Simulation summary

r2SCAN meta-GGA predicts that Ti2MnSi2 in Immm has a largest local moment of 2.88 μB, a saturation magnetization of 0.00 T, an abs((N_↑ − N_↓)/(N_↑ + N_↓)) at E_F of 0.0 % and an energetic preference for ferromagnetism over the lowest-lying alternative ordering of -175 meV per magnetic atom.

r2SCAN+U gives BaYCo₂O₅ in P4mm, no. 99 a largest local moment of 2.72 μB, a saturation magnetization of 0.23 T, an abs((N_↑ − N_↓)/(N_↑ + N_↓)) at E_F of 45 % and an energetic preference for ferromagnetism over the lowest-lying alternative ordering of -77 meV per magnetic atom.

r2SCAN+rVV10 gives CsTi₂ICl₄ in C2/m, no. 12 a largest local moment of 1.38 μB, a saturation magnetization of 0.00 T and an energetic preference for ferromagnetism over the lowest-lying alternative ordering of -106 meV per magnetic atom.

r2SCAN+rVV10 predicts that ZrMoI₇ in C2/m, no. 12 has a largest local moment of 2.17 μB, a saturation magnetization of 0.00 T and an energetic preference for ferromagnetism over the lowest-lying alternative ordering of -243 meV per magnetic atom.